First-principles data

Task: estimate the RPBE on rescaled r2SCAN geometries result for a free-standing [0001] NW (diameter 0.47 nm) of tantalum disilicide (space group P6₂22) (8-atom Ta₃Si₅ repeat unit).
Answer: density of states at the Fermi level 0.745 states/(eV atom)

Task: estimate the r²SCAN result for a free-standing [101̄0] NW (diameter 0.46 nm) of Al₃Ir (space group P6₃/mmc) (8-atom Al₆Ir₂ repeat unit) (remark: partly reconstructed from the ideal cut; magnetic here, unlike the bulk, perhaps spuriously).
Answer: density of states at the Fermi level 0.216 states/(eV atom)

Q: What does r2SCAN on PBEsol geometries give for Mg randomly substituted for W in wolfram (space group Im3̄m) (concentration of 3.0 per 100 host sites)?
A: The density of states at the Fermi level is 0.39 states/(eV atom).

Task: estimate the r²SCAN result for a free-standing [0001] NW (diameter 0.62 nm) of Pt₂Al₃ (space group P3̄m1) (10-atom Al₆Pt₄ repeat unit).
Answer: N(EF) (with broadening, EF within the gap) 0.0271 states/(eV atom)